r2SCAN on r2SCAN+rVV10 geometries run on GeSe in the amorphous state, reaction Ge-Ge + H2 → Ge-H + H-Ge of one molecule with one Ge-Ge bond, lowest of all such bonds tested (remark: barely checked against measurements; a learned potential made the glass; probably about 0.2 eV too low, to judge by coupled cluster on molecules) finished: transition-state energy relative to the gas-phase molecule and pristine glass = 0.96 eV
PBE0-D3(BJ) on r2SCAN+rVV10 geometries run on amorphous SiOₓ with x = 1.75 (modelled as Si40O70), reaction Si-Si + HBr → Si-Br + H-Si of one molecule with one Si-Si bond, at one 2.37 Å bond picked for a low transition state, with the attacked Si bonded to 3 O and 1 Si, and the leaving Si to 3 O and 1 Si at angles of 107°, 110° and 112° to the bond (remark: barely checked against measurements; the glass is a bond-switching model; other bonds change too; probably about 0.2 eV too low, to judge by coupled cluster on molecules) finished: transition-state energy relative to the gas-phase molecule and pristine glass = 1.03 eV, energy barrier relative to the most stable pre-reaction complex at the bond = 1.22 eV
r2SCAN on r2SCAN+rVV10 geometries run on HfSiO₄ in the amorphous state, reaction Hf-O + CH3OH → Hf-OCH3 + H-O of one molecule with one Hf-O bond, site-averaged over 3 representative bonds (remark: barely checked against measurements; a learned potential made the glass; probably about 0.2 eV too low, to judge by coupled cluster on molecules; the search is unsure in glasses with a metal; at some sites the attacked bond doesn't fully break) finished: transition-state energy relative to the gas-phase molecule and pristine glass = 1.86 eV
PBE0-D3(BJ) on r2SCAN+rVV10 geometries run on LaAlO₃ in the amorphous state, reaction La-O + CH3OH → La-OCH3 + H-O of one molecule with one La-O bond, for cleavage of one typical La–O bond of length 2.68 Å, La center bound to 6 O, departing O bound to 1 Al and 3 La, angles at O of 92°, 100° and 141° to the bond (remark: barely checked against measurements; a learned potential made the glass; other bonds change too; probably about 0.2 eV too low, to judge by coupled cluster on molecules; the search is unsure in glasses with a metal; the attacked bond doesn't fully break) finished: transition-state energy relative to the gas-phase molecule and pristine glass = 2.66 eV, energy barrier relative to the most stable pre-reaction complex at the bond = 0.85 eV
r2SCAN on r2SCAN+rVV10 geometries run on Si₃₂C₁₆O₄₈H₃₂ supercell representing OSG (SiCOH) with one CH₂ bridge per three oxygen bridges, reaction Si-O + H2S → Si-SH + H-O of one molecule with one Si-O bond, representative scissile bond of 1.63 Å, attacked Si center 4-fold coordinated by O, departing O 2-fold by Si with a bond angle of 144° (remark: barely checked against measurements; the glass is a bond-switching model; probably about 0.2 eV too low, to judge by coupled cluster on molecules) finished: transition-state energy relative to the gas-phase molecule and pristine glass = 2.53 eV, energy barrier relative to the most stable pre-reaction complex at the bond = 2.77 eV
rev-vdW-DF2 on r2SCAN+rVV10 geometries run on GeSe₂ in the amorphous state, reaction Se-Se + HBr → Se-Br + H-Se of one molecule with one Se-Se bond, at one typical 2.34 Å bond, attacked Se bonded to 1 Se and 1 Ge, leaving Se bonded to 1 Se and 1 Ge at 102° to the bond (remark: barely checked against measurements; a learned potential made the glass; probably about 0.2 eV too low, to judge by coupled cluster on molecules; the highest of 2 saddles; the attacked bond doesn't fully break) finished: transition-state energy relative to the gas-phase molecule and pristine glass = 1.05 eV, energy barrier relative to the most stable pre-reaction complex at the bond = 1.54 eV
HSE06-D3(BJ)//r2SCAN+rVV10 run on silanol-terminated SiO₂(101) in the α-cristobalite structure, α_OH = 4.9 OH/nm² (single silanols only), reaction O-Y(MeCp)2* + O3 → O-Y(MeCp)(MeCpO3)* (oxidant's insertion; following O-H* + Y(MeCp)3 → O-Y(MeCp)2* + MeCpH; the grafted Y is bonded to one O and one OH of the surface), 1.63 nm² supercell (remark: not checked against measurements; one determinant describes ozone poorly) finished: transition-state energy relative to the separated reactants = -0.22 eV, activation energy for the back reaction = 1.03 eV
PBE0-D3(BJ) on r2SCAN+rVV10 geometries run on amorphous SiBCN with 8% H (modelled as Si28B24N54C8H10), reaction B-C + CH3OH → B-OCH3 + H-C of one molecule with one B-C bond, at one 1.53 Å bond picked for a low transition state, with the attacked B bonded to 2 N and 1 C, and the leaving C to 2 B and 2 Si at angles of 86°, 113° and 129° to the bond (remark: barely checked against measurements; the glass is a bond-switching model; this glass's gap and easiest reactions may be those of defects; probably about 0.2 eV too low, to judge by coupled cluster on molecules) finished: transition-state energy relative to the gas-phase molecule and pristine glass = 1.03 eV, energy barrier relative to the most stable pre-reaction complex at the bond = 1.47 eV
RPBE//r2SCAN+rVV10 run on (111) surface of germanium with one Cl atop every top-layer Ge atom, etch step (*Ge)3GeCl + Cl(g) → (*Ge)2GeCl2 + *Ge• (Cl• breaking the Ge-Ge back bond), 1.25 nm² supercell (remark: r2SCAN+rVV10 missed its lab check on barriers; a barrierless path may exist; a lower path may exist; its electronic state is in doubt; semilocal DFT tends to lower or remove radicals' barriers; the saddle may be that of another motion; without the halogen atom's spin-orbit coupling) finished: transition-state energy relative to the separated reactants = 0.45 eV
rev-vdW-DF2 on r2SCAN+rVV10 geometries run on silicon-rich hydrogenated amorphous silicon nitride (SiN:H) with 13% H (modelled as Si52N56H16), reaction Si-Si + H2 → Si-H + H-Si of one molecule with one Si-Si bond, lowest found in a search over such bonds (remark: barely checked against measurements; the glass is a bond-switching model; probably about 0.2 eV too low, to judge by coupled cluster on molecules) finished: transition-state energy relative to the gas-phase molecule and pristine glass = 1.46 eV
r2SCAN+rVV10 run on amorphous TiO2, reaction Ti-O + HCl → Ti-Cl + H-O of one molecule with one Ti-O bond, lowest found in a search over such bonds (remark: barely checked against measurements; a learned potential made the glass; probably about 0.2 eV too low, to judge by coupled cluster on molecules; the search is unsure in glasses with a metal; the molecule may have easier ways to react; the attacked bond doesn't fully break) finished: transition-state energy relative to the gas-phase molecule and pristine glass = 0.30 eV
r2SCAN on r2SCAN+rVV10 geometries run on amorphous As2Se3, reaction Se-Se + HCl → Se-Cl + H-Se of one molecule with one Se-Se bond, at one 2.35 Å bond picked for a low transition state and for a low product, with the attacked Se bonded to 1 Se and 1 As, and the leaving Se to 1 Se and 1 As at an angle of 92° to the bond (remark: barely checked against measurements; a learned potential made the glass; probably about 0.2 eV too low, to judge by coupled cluster on molecules; the highest of 2 saddles) finished: transition-state energy relative to the gas-phase molecule and pristine glass = 0.97 eV, energy barrier relative to the most stable pre-reaction complex at the bond = 0.58 eV
rev-vdW-DF2 on r2SCAN+rVV10 geometries run on Si₂N₂O in the amorphous state, reaction Si-N + H2S → Si-SH + H-N of one molecule with one Si-N bond, d(Si–N) = 1.87 Å, bond selected for a low-lying TS and product, attacked Si bonded to 1 O + 3 N, leaving N 3-fold coordinated by Si, angles 89°, 153° to the bond (remark: barely checked against measurements; a learned potential made the glass; probably about 0.2 eV too low, to judge by coupled cluster on molecules; a higher saddle may lie on the way) finished: transition-state energy relative to the gas-phase molecule and pristine glass = 1.47 eV, energy barrier relative to the most stable pre-reaction complex at the bond = 1.01 eV
PBE0-D3(BJ) on r2SCAN+rVV10 geometries run on borosilicate glass (Si₃₀B₈O₇₂ model, Si:B = 15:4), reaction B-O + H2 → B-H + H-O of one molecule with one B-O bond, at a representative 1.36 Å B–O bond, attacked B coordinated by 3 O, leaving O by 1 B and 1 Si, B–O–Si angle 149° (remark: barely checked against measurements; the glass is a bond-switching model; probably about 0.2 eV too low, to judge by coupled cluster on molecules) finished: transition-state energy relative to the gas-phase molecule and pristine glass = 2.00 eV, energy barrier relative to the most stable pre-reaction complex at the bond = 2.11 eV
PBE0-D3(BJ) on r2SCAN+rVV10 geometries run on phosphosilicate glass with one P to eight Si (modelled as Si32P4O74), reaction Si-O + CH3OH → Si-OCH3 + H-O of one molecule with one Si-O bond, at one 1.61 Å bond picked as typical, with the attacked Si bonded to 4 O, and the leaving O to 2 Si at an angle of 162° to the bond (remark: barely checked against measurements; the glass is a bond-switching model; probably about 0.2 eV too low, to judge by coupled cluster on molecules) finished: transition-state energy relative to the gas-phase molecule and pristine glass = 1.71 eV, energy barrier relative to the most stable pre-reaction complex at the bond = 2.12 eV
rev-vdW-DF2//r2SCAN+rVV10 run on β-Si₃N₄(0001) slab capped with 6.0 NH₂/nm² and 6.0 NH/nm², etch step (*N)SiF3 + HCl(g) + NH3(g) → *NH + NH3(g) + SiClF3(g) (HCl breaking the last Si-N back bond, with NH3 as the proton's relay; once the site has reacted with 2 HF), cell area 1.50 nm² (remark: r2SCAN+rVV10 missed its lab check on barriers; a higher saddle may lie on the way) finished: transition-state energy relative to the separated reactants = -0.47 eV, reverse activation energy relative to the adsorbed products = 0.98 eV
r2SCAN on r2SCAN+rVV10 geometries run on CaMgSi₂O₆ in the amorphous state, reaction Mg-O + NH3 → Mg-NH2 + H-O of one molecule with one Mg-O bond, site-averaged over 3 representative bonds (remark: barely checked against measurements; a learned potential made the glass; probably about 0.2 eV too low, to judge by coupled cluster on molecules; the search is unsure in glasses with a metal; many such bonds gave no path; at some sites the attacked bond doesn't fully break; at some sites the product is barely a minimum) finished: transition-state energy relative to the gas-phase molecule and pristine glass = 1.99 eV
PBE0-D3(BJ) on r2SCAN+rVV10 geometries run on amorphous GeS2, reaction S-S + NH3 → S-NH2 + H-S of one molecule with one S-S bond, at one 2.06 Å bond picked as typical, with the attacked S bonded to 1 S and 1 Ge, and the leaving S to 1 S and 1 Ge at an angle of 94° to the bond (remark: barely checked against measurements; a learned potential made the glass; probably about 0.2 eV too low, to judge by coupled cluster on molecules; the highest of 2 saddles; includes a lasting rearrangement of the glass) finished: transition-state energy relative to the gas-phase molecule and pristine glass = 1.83 eV
rev-vdW-DF2 on r2SCAN+rVV10 geometries run on Nb₂O₅ in the amorphous state, reaction Nb-O + NH3 → Nb-NH2 + H-O of one molecule with one Nb-O bond, representative scissile bond of 2.05 Å, attacked Nb center 7-fold coordinated by O, departing O 2-fold by Nb with a bond angle of 110° (remark: barely checked against measurements; a learned potential made the glass; other bonds change too; probably about 0.2 eV too low, to judge by coupled cluster on molecules; the search is unsure in glasses with a metal; the attacked bond doesn't fully break) finished: transition-state energy relative to the gas-phase molecule and pristine glass = 1.45 eV
rev-vdW-DF2//r2SCAN+rVV10 run on Si(111), with one F on each top Si atom, etch step (*Si)3SiF + NF3(g) → (*Si)2SiF2 + *Si(NF2) (NF3 breaking the Si-Si back bond), 1.15 nm² cell (remark: r2SCAN+rVV10 missed its lab check on barriers; a lower path may exist; a structure isn't fully relaxed; the path was followed in a higher electronic state; the saddle covers only part of the step) finished: transition-state energy relative to the separated reactants = 0.40 eV
r2SCAN on r2SCAN+rVV10 geometries run on amorphous HfO2, reaction Hf-O + H2S → Hf-SH + H-O of one molecule with one Hf-O bond, at one 2.08 Å bond picked for a low transition state and for a low product, with the attacked Hf bonded to 6 O, and the leaving O to 3 Hf at angles of 106° and 147° to the bond (remark: barely checked against measurements; a learned potential made the glass; other bonds change too; probably about 0.2 eV too low, to judge by coupled cluster on molecules; the search is unsure in glasses with a metal; the highest of 2 saddles; the attacked bond doesn't fully break; a higher saddle may lie on the way) finished: transition-state energy relative to the gas-phase molecule and pristine glass = 2.02 eV, energy barrier relative to the most stable pre-reaction complex at the bond = 1.20 eV
rev-vdW-DF2 on r2SCAN+rVV10 geometries run on hydrogenated amorphous silicon-carbon alloy (a-SiC:H) with 42 at.% H (model composition Si₄₀C₄₄H₆₀), reaction Si-C + HBr → Si-Br + H-C of one molecule with one Si-C bond, at one 1.88 Å bond picked as typical, with the attacked Si bonded to 3 C and 1 Si, and the leaving C to 2 H and 2 Si at angles of 101°, 113° and 116° to the bond (remark: barely checked against measurements; the glass is a bond-switching model; other bonds change too; probably about 0.2 eV too low, to judge by coupled cluster on molecules; a higher saddle may lie on the way) finished: transition-state energy relative to the gas-phase molecule and pristine glass = 2.05 eV, energy barrier relative to the most stable pre-reaction complex at the bond = 0.41 eV
r2SCAN on r2SCAN+rVV10 geometries run on OSG network (SiCOH) of composition Si₂₂C₂₂O₃₃H₆₆ with as many CH3 groups as silicon atoms, reaction Si-CH3 + HBr → Si-Br + CH4 of one molecule with one Si-CH3 bond, attack at the Si of one SiO2C2 unit, 1.85 Å bond picked for low final-state energy, leaving C attached to 3 H and 1 Si at 111°, 111° and 112° to this bond (remark: barely checked against measurements; the glass is a bond-switching model; probably about 0.2 eV too low, to judge by coupled cluster on molecules) finished: transition-state energy relative to the gas-phase molecule and pristine glass = 1.36 eV, energy barrier relative to the most stable pre-reaction complex at the bond = 1.40 eV
rev-vdW-DF2 on r2SCAN+rVV10 geometries run on ZrSiO₄ in the amorphous state, reaction Si-O + NH3 → Si-NH2 + H-O of one molecule with one Si-O bond, representative scissile bond of 1.64 Å, attacked Si center 4-fold coordinated by O, departing O 2-fold by Si with a bond angle of 120° (remark: barely checked against measurements; a learned potential made the glass; other bonds change too; probably about 0.2 eV too low, to judge by coupled cluster on molecules; the search is unsure in glasses with a metal; the highest of 2 saddles) finished: transition-state energy relative to the gas-phase molecule and pristine glass = 1.93 eV